| formula | space group | system | lab value | theory | remark | result |
|---|---|---|---|---|---|---|
| 5-layer stack of WSe2 in AbA CaC AcA CaC AcA stacking | - | stacking notation starts at the bottom, capitals mark anions | - | HSE06 on r2SCAN+rVV10 geometries | not checked against measurements | theoretical band gap 1.6 eV |
| antipolar orthorhombic (Pbca) ZrO2 with Ce on 6.25% of the cation sites, with the dopants filling adjacent cation planes in turn, normal to the polar phase's c axis | - | stress-free, Zr30Ce2O64 cell | - | r2SCAN+rVV10 | not checked against measurements | theoretical band gap (counting any defect levels) 2.5 eV |
| Pca2₁ Hf0.5Zr0.5O2 with 3.12% Mg on cation sites, compensated by vacancies on 1.56% of O sites | - | (111)-oriented film at 0% epitaxial strain, biaxial, one Zr16Hf15MgO63 special quasirandom structure, uniform switching through the t-phase | - | HSE06 on r2SCAN+rVV10 geometries | - | theoretical band gap (at the transition state) 5.6 eV |
| wz-AlN with a cation-site In concentration of 4.17% | - | stress-free, Al46In2N48 SQS supercell, one configuration | - | r2SCAN+rVV10 | the same calculation in HSE06 missed its lab check | theoretical band gap (counting any defect levels) 4.4 eV |
| polar o-Hf0.5Zr0.5O2 co-doped on the cation sublattice with Gd (6.25%) and Ta (6.25%) | - | zero stress, single Hf14Zr14Gd2Ta2O64 SQS, homogeneous polarization switching via Pbcm, O ions crossing the cation planes | - | HSE06 on r2SCAN+rVV10 geometries | 4f levels left out | theoretical band gap (at the transition state) 5.2 eV |
| wz-GaN with a cation-site Sc concentration of 50% | - | ε = 0% (biaxial), (0001) film, Ga24Sc24N48 SQS supercell, collective wurtzite-to-wurtzite inversion via the layered-hexagonal geometry | - | HSE06 on r2SCAN+rVV10 geometries | - | theoretical band gap (at the transition state) 2.5 eV |
| wz-AlN:Ca,Zr with 8.33% Ca and 8.33% Zr as percentages of all cation sites | - | (0001) layer biaxially strained by -1%, one Al40Ca4Zr4N48 quasirandom cell, no configurational averaging | - | r²SCAN | the same calculation in HSE06 missed its lab check | theoretical band gap (counting any defect levels) 2.6 eV |
| 180° domain wall of (010) orientation in Hf0.5Zr0.5O2 in its polar orthorhombic Pca2_1 structure | - | with the tetragonal pattern kept and the polar layers in register, cations ordered in planes that alternate along c | - | HSE06 on r2SCAN+rVV10 geometries | not checked against measurements | theoretical band gap (of a single domain, on the supercell's k-mesh) 5.6 eV; theoretical band gap (with the walls, on the supercell's k-mesh) 5.6 eV; valence band edge relative to a single domain's 0.09 eV; conduction band edge relative to a single domain's 0.02 eV |
| Pca2₁ ZrO2 with 6.25% Gd on cation sites, compensated by vacancies on 1.56% of O sites | - | (111) layer biaxially strained by -2%, one Zr30Gd2O63 quasirandom cell, no configurational averaging | - | HSE06 on r2SCAN+rVV10 geometries | not checked against measurements; the polar phase is strongly distorted; 4f levels left out | theoretical band gap (counting any defect levels) 5.3 eV |
| Pca2₁ Hf0.5Zr0.5O2 with 12.5% Sm on cation sites, compensated by vacancies on 3.12% of O sites | - | stress-free, Hf14Zr14Sm4O62 SQS supercell, one configuration | - | HSE | not checked against measurements; the polar phase is strongly distorted; 4f levels left out | theoretical band gap (counting any defect levels) 5.4 eV |
| 3-layer stack of WSi2N4 in AbBcBbA BcCaCcB CaAbAaC stacking | - | stacking notation starts at the bottom, capitals mark anions | - | LDA | not checked against measurements | theoretical band gap 1.8 eV |
| Si-doped polar orthorhombic (Pca2_1) HfO2 with Si on 3.12% of the cation sites and uncompensated vacancies on 1.56% of the O sites | - | fully relaxed at zero stress, one Hf31SiO63 special quasirandom structure, uniform switching path that exchanges the polar and spacer layers | - | HSE06 on r2SCAN+rVV10 geometries | another path to the same state is lower | theoretical band gap (at the transition state) 2.8 eV |
| antipolar orthorhombic (Pbca) ZrO2 doped with 3.12 cat.% Co, charge-compensated by oxygen vacancies on 1.56% of the O sites | - | stress-free, Zr31CoO63 SQS supercell, one configuration | - | HSE06 on r2SCAN+rVV10 geometries | not checked against measurements | theoretical band gap (counting any defect levels) 4.3 eV |
| antipolar orthorhombic (Pbca) ZrO2 doped with 3.12 cat.% Ba, charge-compensated by oxygen vacancies on 1.56% of the O sites | - | lattice-matched to the polar phase's (111) plane under 0% biaxial strain, own minimum-energy orientation, cation disorder from a single Zr31BaO63 SQS | - | HSE06 on r2SCAN+rVV10 geometries | not checked against measurements | theoretical band gap (counting any defect levels) 5.3 eV |
| t-Hf0.5Zr0.5O2:Ca (P42/nmc) with 3.12% Ca on the cation sublattice and 1.56% charge-compensating V_O on the O sublattice | - | lattice-matched to the polar phase's (001) plane under 0% biaxial strain, own minimum-energy orientation, cation disorder from a single Zr16Hf15CaO63 SQS | - | HSE06 on r2SCAN+rVV10 geometries | not checked against measurements | theoretical band gap (counting any defect levels) 5.6 eV |
| wurtzite AlN with La on 33.3% of the cation sites | - | (0001) film at -3% biaxial strain, one quasi-random Al32La16N48 cell | - | LDA | the same calculation in HSE06 missed its lab check | theoretical band gap (counting any defect levels) 1.9 eV |
| antipolar orthorhombic (Pbca) Hf0.5Zr0.5O2 with Ce on 3.12% of the cation sites | - | stress-free, one quasi-random Zr16Hf15CeO64 cell | - | r²SCAN | not checked against measurements | theoretical band gap (counting any defect levels) 2.5 eV |
| wz-BeO with a cation-site Mg concentration of 8.33% | - | stress-free, Be44Mg4O48 SQS supercell, one configuration | - | r²SCAN | the same calculation in HSE06 missed its lab check | theoretical band gap (counting any defect levels) 7.8 eV |
| polar o-Hf0.5Zr0.5O2 co-doped on the cation sublattice with Ga (12.5%) and Ta (12.5%) | - | stress-free, Hf12Zr12Ga4Ta4O64 SQS supercell, one configuration | - | HSE | not checked against measurements; the polar phase is strongly distorted | theoretical band gap (counting any defect levels) 5.5 eV |
| Hf0.5Zr0.5O2:Ce (Pca2₁, Ce on 6.25% of cation sites) | - | lattice-matched to the polar phase's (001) plane under -2% biaxial strain, own minimum-energy orientation, cation disorder from a single Hf15Zr15Ce2O64 SQS | - | HSE06 on r2SCAN+rVV10 geometries | not checked against measurements | theoretical band gap (counting any defect levels) 4.0 eV |
| polar orthorhombic (Pca21) Hf0.5Zr0.5O2 with Be on 6.25% of the cation sites and compensating vacancies on 3.12% of the O sites | - | stress-free, one quasi-random Hf15Zr15Be2O62 cell | - | HSE06 on r2SCAN+rVV10 geometries | not checked against measurements | theoretical band gap (counting any defect levels) 5.6 eV |
| tetragonal polymorph of ZrO2 (P42/nmc) | - | polar-phase (101) in-plane lattice, ε∥ = -2%, this phase in its lowest-energy epitaxial orientation | - | GGA-PBEsol | not checked against measurements | theoretical band gap 4.0 eV |
| t-HfO2:Al (P42/nmc) with 6.25% Al on the cation sublattice and 1.56% charge-compensating V_O on the O sublattice | - | lattice-matched to the polar phase's (001) plane under -1% biaxial strain, own minimum-energy orientation, cation disorder from a single Hf30Al2O63 SQS | - | r2SCAN+rVV10 | not checked against measurements; the tetragonal cell is distorted, and is tetragonal only on average | theoretical band gap (counting any defect levels) 4.7 eV |
| orthorhombic perovskite NdLuO3 | - | - | - | HSE06 on r2SCAN+rVV10 geometries | 4f levels left out | theoretical band gap 6.5 eV |
| monoclinic HfO2 (P21/c) | - | polar-phase (111) in-plane lattice, ε∥ = +2%, this phase in its lowest-energy epitaxial orientation | - | r²SCAN | not checked against measurements | theoretical band gap 4.8 eV |
| Nb/N co-substituted tetragonal ZrO2 of space group P42/nmc, with Nb on 3.12% of cation sites and N on 1.56% of anion sites | - | stress-free, Zr31NbO63N SQS supercell, one configuration | - | HSE | not checked against measurements | theoretical band gap (counting any defect levels) 5.0 eV |
| rutile-structured TiO2 | - | I-4 phase, (001) film under 50% of the coherent epitaxial strain for WO2 | - | HSE06 on r2SCAN+rVV10 geometries | not checked against measurements | theoretical band gap 3.6 eV |
| monoclinic ZrO2 of space group P21/c doped with Sc at a 12.5% cation-site fraction and F at a 6.25% anion-site fraction | - | stress-free, Zr28Sc4O60F4 SQS supercell, one configuration | - | HSE06 on r2SCAN+rVV10 geometries | not checked against measurements | theoretical band gap (counting any defect levels) 5.4 eV |
| rhombohedral B4C | R-3m | - | band gap = 2.0 eV (icosahedral) | rev-vdW-DF2 | on a k-mesh that can miss the band edges | theoretical band gap 1.6 eV |
| layered hexagonal AlN doped with 8.33 cat% La, held flat | - | lattice-matched in plane to wurtzite (0001), biaxially strained by 0%, one SQS supercell (Al44La4N48) | - | LDA | the same calculation in HSE06 missed its lab check | theoretical band gap (counting any defect levels) 2.5 eV |
| Pca2₁ HfO2 with 6.25% Sr on cation sites, compensated by vacancies on 3.12% of O sites | - | zero pressure, single Hf30Sr2O62 SQS realization, uniform (no nucleation or domain walls) switching through the tetragonal phase | - | HSE06 on r2SCAN+rVV10 geometries | the tetragonal structure is distorted | theoretical band gap (at the transition state) 5.3 eV |
| non-polar orthorhombic (Pbcn) HfO2 with Ge on 37.5% of the cation sites | - | stress-free, one quasi-random Hf20Ge12O64 cell | - | HSE06 on r2SCAN+rVV10 geometries | not checked against measurements | theoretical band gap (counting any defect levels) 4.9 eV |